Calculated properties

| formula | case | functional | remark | lower bound on log10 of the ratio of uptake rates, Mo(110) to AlN, at 250 °C | lower bound on log10 of the ratio of uptake rates, Mo(110) to AlN, at 400 °C | lower bound on log10 of the ratio of uptake rates, Mo(110) to AlN, at 550 °C | upper limit of the log10 uptake-rate ratio Mo(110)/AlN at 250 °C | upper limit of the log10 uptake-rate ratio Mo(110)/AlN at 400 °C | upper limit of the log10 uptake-rate ratio Mo(110)/AlN at 550 °C |
|---|---|---|---|---|---|---|---|---|---|
| bare Mo(110) surface against an AlN(0001) surface with mixed NH<sub>2</sub>/NH<sub>3</sub> termination, three NH<sub>2</sub> for every NH<sub>3</sub> on the top Al atoms | initial uptake of MoCl5 after the inhibitor butanal (100 Pa; a full layer wherever it stays), precursor supplied at 10 Pa | transition-state theory on optB88-vdW//r2SCAN+rVV10 (no better than guessing on published processes) | r2SCAN+rVV10 missed its lab check on sticking probabilities; first steps on ideal surfaces, not a film's selectivity; the limits are for a further step that takes 1 s or no time; this approach missed its lab check on selectivity; uptake on AlN is rough; uptake on Mo(110) is rough | -0.1 | -3.0 | -4.9 | 2.9 | 1.4 | 1.2 |